Simulation summary

Calculations on triclinic C13H8BrN3O (space group P-1, no. 2) with r2SCAN+rVV10 yield a mean net atomic charge of C from Bader analysis of 0.29 e, a mean net atomic charge of H from Bader analysis of 0.14 e, a mean net atomic charge of O from Bader analysis of -1.21 e, a mean net atomic charge of N from Bader analysis of -1.32 e and a mean net atomic charge of Br from Bader analysis of 0.20 e.
With DFT (r2SCAN), we obtain for Sr4N2IF (space group R-3m) a mean net atomic charge of Sr from Bader analysis of 1.44 e, a mean net atomic charge of N from Bader analysis of -2.01 e, a mean net atomic charge of I from Bader analysis of -0.81 e and a mean net atomic charge of F from Bader analysis of -0.91 e.
Calculations on orthorhombic MoCr3B4 (space group Imm2, no. 44) with DFT (r2SCAN) yield a mean net atomic charge of Mo from Bader analysis of 0.72 e, a mean net atomic charge of Cr from Bader analysis of 0.85 e and a mean net atomic charge of B from Bader analysis of -0.82 e.
With DFT (r2SCAN), we obtain for Fe6RhIr3 (space group P21/m) a mean net atomic charge of Fe from Bader analysis of 0.58 e, a mean net atomic charge of Rh from Bader analysis of -0.69 e and a mean net atomic charge of Ir from Bader analysis of -0.94 e.
Calculations on hexagonal Ti3Pt2Ga3 (space group P-62m, no. 189) with DFT (r2SCAN) yield a mean net atomic charge of Ti from Bader analysis of 1.40 e, a mean net atomic charge of Pt from Bader analysis of -1.59 e and a mean net atomic charge of Ga from Bader analysis of -0.34 e.
Calculations on rhombohedral Bi2MgS4 (space group R-3m, no. 166) with r2SCAN+rVV10 yield a mean net atomic charge of Bi from Bader analysis of 1.32 e, a mean net atomic charge of Mg from Bader analysis of 1.70 e and a mean net atomic charge of S from Bader analysis of -1.09 e.
With r2SCAN+rVV10, we obtain for RbCuHgCl4 (space group P21/m) a mean net atomic charge of Rb from Bader analysis of 0.88 e, a mean net atomic charge of Cu from Bader analysis of 0.72 e, a mean net atomic charge of Hg from Bader analysis of 0.79 e and a mean net atomic charge of Cl from Bader analysis of -0.60 e.
With DFT (r2SCAN), we obtain for tetragonal ordered Na0.25Li0.75NH2 (space group I-4, no. 82) a mean net atomic charge of Na from Bader analysis of 0.84 e, a mean net atomic charge of Li from Bader analysis of 0.88 e, a mean net atomic charge of N from Bader analysis of -1.47 e and a mean net atomic charge of H from Bader analysis of 0.30 e.
With r2SCAN+rVV10, we obtain for Bi2SnSe4 (space group Cmcm) a mean net atomic charge of Bi from Bader analysis of 1.15 e, a mean net atomic charge of Sn from Bader analysis of 0.98 e and a mean net atomic charge of Se from Bader analysis of -0.82 e.
With DFT (r2SCAN), we obtain for rhombohedral Cs2Li2ZnF6 (space group R-3m, no. 166) a mean net atomic charge of Cs from Bader analysis of 0.91 e, a mean net atomic charge of Li from Bader analysis of 0.90 e, a mean net atomic charge of Zn from Bader analysis of 1.51 e and a mean net atomic charge of F from Bader analysis of -0.86 e.
Calculations on orthorhombic Ca2AgSi3 (space group Fmmm, no. 69) with DFT (r2SCAN) yield a mean net atomic charge of Ca from Bader analysis of 1.42 e, a mean net atomic charge of Ag from Bader analysis of -0.80 e and a mean net atomic charge of Si from Bader analysis of -0.68 e.
With DFT (r2SCAN), we obtain for tetragonal Ho2Pd2In (space group P4/mbm, no. 127) a mean net atomic charge of Ho from Bader analysis of 1.58 e, a mean net atomic charge of Pd from Bader analysis of -1.34 e and a mean net atomic charge of In from Bader analysis of -0.48 e.
With r2SCAN+U, we obtain for alpha-FeSO4 a mean net atomic charge of Fe from Bader analysis of 1.58 e, a mean net atomic charge of S from Bader analysis of 4.10 e and a mean net atomic charge of O from Bader analysis of -1.42 e.
With DFT (r2SCAN), we obtain for Hf4Ni3Rh (space group Pmm2) a mean net atomic charge of Hf from Bader analysis of 1.52 e, a mean net atomic charge of Ni from Bader analysis of -1.43 e and a mean net atomic charge of Rh from Bader analysis of -1.79 e.
With DFT (r2SCAN), we obtain for hexagonal NdAgSn (space group P63mc, no. 186) a mean net atomic charge of Nd from Bader analysis of 1.49 e, a mean net atomic charge of Ag from Bader analysis of -0.70 e and a mean net atomic charge of Sn from Bader analysis of -0.80 e.
Calculations on monoclinic La3Co2Al3 (space group C2/m, no. 12) with DFT (r2SCAN) yield a mean net atomic charge of La from Bader analysis of 1.13 e, a mean net atomic charge of Co from Bader analysis of -1.76 e and a mean net atomic charge of Al from Bader analysis of 0.04 e.